Calculated properties

Task: estimate the optB86b-vdW on r2SCAN geometries result for dissolved Pd in PtAl2 in Fm-3m (rich limits set by the pure elements or spontaneous vacancies, ignoring other compounds) (remark: the same calculation in r2SCAN missed its lab check).
Answer: equilibrium activation energy of diffusion by Al vacancies, from its most stable site (Pt-rich) 1.86 eV and equilibrium activation energy of diffusion by Al vacancies, from its most stable site (Al-rich) 6.01 eV

Task: estimate the r2SCAN+rVV10 result for the reaction AsCl3(g) → AsCl2* + Cl* (dissociative adsorption; the two halves go to the two atoms of one dimer) at whichever two nearby dimer atoms give the lowest path (bare Ge and bare Ge) on unpassivated, adsorbate-free Ge(001) surface, 2×1 (lateral cell area of 2.56 nm²).
Answer: length of the new As-Ge bond in the product 2.48 Å and length of the new Cl-Ge bond in the product 2.21 Å

Q: What does PBEsol on r2SCAN geometries give for vacancy-assisted Bi migration in Zr in P6_3/mmc, hexagonal (replacing zirconium, with a zirconium-site vacancy as its partner) (remark: the same calculation in r2SCAN missed its lab check on differences between solutes)?
A: The activation energy of diffusion with equilibrium vacancies is 2.69 eV and the activation energy of diffusion at a fixed vacancy concentration is 0.51 eV.

Task: estimate the rev-vdW-DF2//r2SCAN+rVV10 result for the reaction O-H* + BBr3 → O-BBr2* + HBr (first ligand exchange) on hydroxylated monoclinic HfO2(-111), with 2.3 terminal OH and 2.3 bridging OH per nm² (1.31 nm² cell) (remark: r2SCAN+rVV10 missed its lab check on barriers; a higher saddle may lie on the way; a lower path may exist; the products lie above the transition state; the saddle covers only a later part of the step).
Answer: activation barrier (from the start of the path) 0.50 eV and transition-state energy (relative to the separated reactants) -1.93 eV

Task: estimate the HISS result for Ge on Si's site next to a vacancy of Si in 4H-SiC in P63mc (on the hexagonal site of Si and the hexagonal site of Si, net spin 2 μB at charge 0 and 3 μB at charge -1, in a metastable form at charge 0) (remark: the same atoms are lower as another defect; may be a broken-symmetry spin state; the pair isn't bound at some charges; such barriers missed their lab check, and real ones can be far lower).
Answer: classical capture barrier from the configuration-coordinate curves (hole capture at charge -1) 2.19 eV and Marcus capture barrier (hole capture at charge -1) 2.16 eV

Task: estimate the rev-vdW-DF2 result for the transition state for diffusion of C into the Al-terminated Al3Ti(110) surface (1.4 C atoms/nm², between its most stable site up to 2.15 Å deep and that 2.15 to 5 Å deep) (remark: a whole plane shifted sideways, so it may depend on the slab's size).
Answer: largest displacement of a host atom 0.53 Å and strain energy of the host lattice 1.29 eV

Q: What does r2SCAN+rVV10 give for a substrate-free Hf0.5Zr0.5O2 film 5 cation layers thick, cut parallel to the (211) plane of the antipolar Pbca crystal (10.0 × 5.2 × 5.1 Å cell setting, Hf/Zr ordered in alternate layers, substitutional NH on 4 O site(s) per 90 Å² of each surface) (remark: not checked against measurements; sensitive to the arrangement of H)?
A: The spacing between cation layers 1 and 2 (counted from the face with the higher vacuum level) is 2.934 Å, the spacing between cation layers 2 and 3 (counted from the face with the higher vacuum level) is 2.950 Å, the spacing between cation layers 3 and 4 (counted from the face with the higher vacuum level) is 2.950 Å and the spacing between cation layers 4 and 5 (counted from the face with the higher vacuum level) is 2.937 Å.

Task: estimate the PBE0-D3(BJ)//ωB97X-D3(BJ) result for the metathesis reaction GeH4 + SiCl4 → GeH3Cl + SiHCl3 in the gas phase (remark: not checked against measurements).
Answer: activation enthalpy at 298 K (from separated reactants, singlet path) 184.8 kJ/mol

Q: What does r2SCAN+rVV10//rev-vdW-DF2 give for Hf(HCl)(NH)Cl3 on the mixed hafnium/nitrogen-terminated HfN (100) surface (remark: the same calculation in rev-vdW-DF2 missed its lab check; some starts fell apart, so it may be short-lived)?
A: The formation energy (against Hf(s), HCl(g), NH3(g) and H2(g)) is -10.45 eV.

Task: estimate the r2SCAN+rVV10 result for the band of the skeletal bend at N bonded to two C and two Ru (mixed with the Hf-N stretch of N bonded to two C and Hf; motion of the slab's own bonds; the lower in wavenumber of 2 such; one mode per cell) at the reacting site after the step Hf(NMe2)4 → Hf(NMe2)3* + NMe2* on Ru(0001), with a quarter layer of O in hcp hollows (2×2) (A_cell = 1.0 nm²) (remark: the product may have lower forms).
Answer: share of the named motion in the band 20 %

Task: estimate the r2SCAN result for Ge at the Mo(110)/TiN(111) coincidence interface with N-terminated TiN (minimum-energy site, areal solute density 1/0.98 nm⁻², commensurate 14:13 surface cells, θ = 0.8°, ε(TiN) = 0.2%, -2.7%) (remark: an idealized interface, with no sites tried inside the TiN).
Answer: shortest Ge-Mo distance from the solute 2.66 Å, Bader charge of the Ge solute -0.59 e and Voronoi volume of the Ge solute 16.2 Å³

Task: estimate the r2SCAN+rVV10 result for AlN(0001), with OH on three in four of the top Al atoms and H2O on the rest, after adsorbing 8.0 HCl per nm² (1.00 nm² cell) (remark: a rebuilt layer, which a real surface needn't reach; from a provisional projection; the polar slab has an unscreened field; the starting surface has a lower form).
Answer: mean Cl-Al ICOHP (added Cl bonded to 1 Al) -6.95 eV and mean Cl-Al bond order ICOBI (added Cl bonded to 1 Al) 0.79

Task: estimate the r2SCAN+rVV10 result for Al-P co-doped Pbcn HfO2 (3.12 cat.% Al, 3.12 cat.% P) (0 GPa, Hf30AlPO64 quasirandom supercell, single configuration) (remark: not checked against measurements; a more distorted form of the stress-free polar phase is lower).
Answer: energy relative to the polar Pca21 phase 38.8 meV per formula unit

Q: What does a collision-limit estimate on PBE0-D3(BJ) give for the gas-phase reaction AlMeCl2(OH2) → AlMeCl2 + H2O (remark: not checked against measurements)?
A: The log10 of an upper bound on the high-pressure rate constant in s⁻¹ (200 °C) is 6.9, the log10 of an upper bound on the high-pressure rate constant in s⁻¹ (300 °C) is 8.7 and the log10 of an upper bound on the high-pressure rate constant in s⁻¹ (400 °C) is 9.9.

Q: What does HSE06-D3(BJ)//r2SCAN+rVV10 with a ωB97M-V cluster correction give for the reaction B-O-H* + GaMe3 → B-O-GaMe2* + CH4 (next cycle's ligand exchange; following O-H* + BCl3 → O-BCl2* + HCl and then O-BCl2* + H2O → O-BCl(OH)* + HCl and then O-BCl(OH)* + H2O → O-B(OH)2* + HCl; the grafted B is bonded to one O of the surface) on (101) face of α-cristobalite (SiO2) bearing 4.9 single silanols (≡Si–OH) per square nanometre (lateral cell size 1.63 nm²) (remark: not checked against measurements)?
A: The adsorption energy before reaction (negative if bound) is -0.86 eV, the reaction energy (from the separated reactants to the separated products) is -1.21 eV, the reaction energy (from the separated reactants to the adsorbed products, before desorption) is -1.40 eV and the desorption energy of the gaseous product is 0.19 eV.

Task: estimate the r2SCAN with HSE06 band edges result for the point defect Fe_i in InAl3P4 in P-43m, cubic (chemically ordered alloy, growth conditions giving the lowest formation energy, Δμ(Fe) = -0.14 eV with respect to elemental Fe) (remark: a lower state may be missing; an unsure finite-size correction; not checked against measurements).
Answer: formation energy with Fermi level at valence band top (charge +3) 0.01 eV

Task: estimate the RPBE//r2SCAN+rVV10 result for the reaction Hf* + 4 F* + 2 HCOOH(g) → Hf vacancy + HfF2(HCOO)2(g) + 2 HF(g) at a top Hf atom (originally bonded to 6 F) on a-HfOF2 (A = 1.39 nm² per surface cell) (remark: r2SCAN+rVV10 missed its lab check on which materials etch; one site of one small amorphous model).
Answer: overall reaction energy per atom removed 1.55 eV

Q: What does r2SCAN give for an O atom (bonded to 2 In and 1 Zn; to 3 In and 1 Zn without the defect; 2.12 Å from the defect) at interstitial H (charge +1; as a hydroxyl; nearest metals In at 2.6 Å, In at 2.6 Å, In at 2.8 Å, Zn at 2.9 Å and Zn at 3.1 Å) in In-Zn-O in the amorphous phase (In:Zn at. ratio 1:1) (remark: such values missed their lab check; a learned potential made the glass)?
A: The quadrupole coupling C_Q of ¹⁷O is 3.61 MHz and the field-gradient asymmetry η is 0.75.

Task: estimate the r2SCAN+rVV10//rev-vdW-DF2 result for chd adsorbed on Rh(111) precovered with 1.9 (MeCp) per nm² (1.57 nm² cell, chd: 1,3-cyclohexadiene) (remark: the same calculation in rev-vdW-DF2 missed its lab check on clean surfaces; the slab's lower magnetic state isn't used).
Answer: adsorption energy (negative if bound) -2.53 eV

Q: What does ωB97X-D3(BJ) give for the reactant complex of the gas-phase ligand exchange PtH(CH3)(cod) + AlH3 → PtH2(cod) + AlH2(CH3) (singlet; cod: 1,5-cyclooctadiene)?
A: The Pt-C distance (bond that the reaction breaks) is 2.07 Å, the Pt-C Mayer bond order (bond that the reaction breaks) is 0.92, the Al-H distance (bond that the reaction breaks) is 1.78 Å, the Al-H Mayer bond order (bond that the reaction breaks) is 0.51, the Pt-H distance (bond that the reaction forms) is 1.78 Å and the Pt-H Mayer bond order (bond that the reaction forms) is 0.40.

Task: estimate the PBEsol ΔSCF on r2SCAN+rVV10 geometries result for a C atom (bonded to H and 2 C, and to 2 Pd of the surface) of intact adsorbed Ru(EtCp)2 on pristine Pd(111) (0.95 nm⁻² coverage) (remark: its lab check passed, but had no case like this; partly dissociated, with a bond stretched by over 18%).
Answer: core-level C 1s binding energy (from the Fermi level, calibrated to one measured line) 284.23 eV

Q: What does transition-state theory on r2SCAN+rVV10 with rev-vdW-DF2's prefactor give for a single Mn adatom on bare cubic TaN(100), distorted (remark: this method missed its lab check on barriers; the slab's magnetism may be an artefact; a soft, vacancy-free slab, unlike the real crystal)?
A: The rate per path of hopping in the easiest direction (25 °C) is 1.1e+07 s⁻¹, the rate per path of hopping in the easiest direction (100 °C) is 1.3e+08 s⁻¹, the rate per path of hopping in the easiest direction (250 °C) is 2.1e+09 s⁻¹ and the rate per path of hopping in the easiest direction (400 °C) is 9.8e+09 s⁻¹.

Q: What does ωB97X-D3(BJ) give for the gas-phase reaction HfCl4 + CH3SH → Hf(CH3S)Cl3 + HCl?
A: The Hf-S distance (new bond in the first product) is 2.37 Å, the Hf-S Mayer bond order (new bond in the first product) is 1.21, the Hirshfeld charge on the Hf in the first product is 0.59 e, the H-Cl distance (new bond in the second product) is 1.28 Å and the H-Cl Mayer bond order (new bond in the second product) is 0.99.

Task: estimate the RPBE on r2SCAN geometries result for migration of the Be interstitial in ZrSi2 in Cmcm, orthorhombic (c < a < b setting) (remark: not checked against measurements).
Answer: migration barrier (within the (010) plane) 2.12 eV, upper bound on the migration barrier (in all three dimensions) 3.36 eV and solution energy at the highest saddle (against bulk Be) 3.00 eV

Q: What does RPBE give for Sn diffusion along the coincidence interface of Cu(111) with Ru(0001) (13:12 interface supercell, azimuthal rotation 16.1°, misfit strain of -2.7% and -2.7% taken up by Ru) (remark: the same calculation in r2SCAN missed its lab check; an idealized interface)?
A: The activation energy including any defect formation (along [-101]) is 1.33 eV, the activation energy including any defect formation (along [1-21]) is 1.33 eV, the activation energy in the easiest direction minus the bulk's is -0.13 eV and the activation energy in the easiest direction minus the bulk's, plus the segregation energy is -0.63 eV.

Q: What does HSE06 + one-dimensional multiphonon theory give for the point defect Ir_Ti in rutile (TiO2) (net magnetization 2 μB (q = +1), 1 μB (q = 0)) (remark: depends on the cell's size; the host also self-traps holes; depends on where the coupling is taken; such values missed their lab check badly, and real capture can be far faster)?
A: The direct multiphonon capture cross-section at 300 K (hole capture at charge 0) is 5e-17 cm², the direct multiphonon capture cross-section at 150 K (hole capture at charge 0) is 2.7e-17 cm², the direct multiphonon capture cross-section at 450 K (hole capture at charge 0) is 9.8e-17 cm², the direct multiphonon capture coefficient at 300 K (hole capture at charge 0) is 3.6e-10 cm³/s and the activation energy of the capture cross-section near 300 K (hole capture at charge 0) is 0.04 eV.

Task: estimate the RPBE on rescaled PBEsol geometries result for the close-packed A-type step (square microfacet) on the Ti-terminated (111) surface of TiN in Fm-3m, cubic (single-layer unreconstructed step on the (113) vicinal, terrace width 4.3 Å, second most stable termination in PBEsol at mid-range chemical potentials, lowest-CN site Ti (CN = 3), ΔN_N = +0.33 per period relative to the stoichiometric crystal and terraces) (remark: such dipoles came out smaller than the few measured ones).
Answer: step dipole moment per period (positive if it lowers the work function) 0.517 D

Task: estimate the ωB97M-V/SMD//B3LYP-D4 result for HF2⁻-induced splitting of Ti(OH)3-OTi(OH)3 (TiO2 model cluster) at its Ti–O bond under aqueous conditions (3 extra explicit H2O, [etchant] = 1 M, incoming ligand coordinates to the metal first) (remark: this method missed its lab check; the change with temperature is unreliable; the metal has fewer neighbors than in many solids, so may react far more easily than its film; the metal may hold too few waters; ωB97M-V's barriers on metals are below measured ones; forms with a further bridge, which can be much lower, were left out).
Answer: Gibbs energy barrier at 80 °C (largest rise from the reactants or any minimum reached first) 29.5 kJ/mol and log10 of the Eyring rate per bond in s⁻¹ (80 °C, 1 mol/L of etchant) 8.5

Task: estimate the ωB97X-D3(BJ) result for gaseous NbF4(OtBu)⁻ (doublet, anion of: (tert-butoxo)tetrafluoroniobium).
Answer: zero-point energy 3.636 eV

Task: estimate the r2SCAN + Landauer transport result for substitutional Ag on Al sites at the Σ5 (310)[001] STGB in L1₂ Al3Sc (0.95 at/nm² of solute) (remark: this method missed its lab check on pure metals' clean boundaries; may not be converged).
Answer: specific resistance added to the clean boundary's 0.070 fΩ m², specific resistance 1.86 fΩ m², mean electron reflection probability 51.8 % and Landauer conductance per area 0.2788 ×10¹⁵ S/m²

Task: estimate the HSE06 on r2SCAN geometries result for an In atom (bonded to 5 O; 1.96 Å from the defect) at an O vacancy (charge +2; the missing O was bonded to 3 In and 1 Zn; nearest metals In at 2.0 Å, Zn at 2.3 Å, In at 2.4 Å, In at 2.7 Å and In at 3.5 Å) in amorphous In-Zn oxide (In:Zn = 1:3) (remark: such values missed their lab check, which had only other elements; a learned potential made the glass; includes a lasting rearrangement of the glass).
Answer: quadrupole coupling C_Q of ¹¹⁵In 277 MHz

Task: estimate the HSE06 on r2SCAN geometries result for an In atom (bonded to 6 O at 2.08 to 2.42 Å) in a-InGaZnO (In:Ga:Zn = 1:3:2) (quenched sample no. 8, free of defects) (remark: such values missed their lab check, which had only other elements; a learned potential made the glass).
Answer: quadrupole coupling C_Q of ¹¹⁵In -116 MHz